At the RPA@r2SCAN level, Hf2PtNiGe2 in R3m, #160 shows a ΔHf of -0.85 eV atom⁻¹.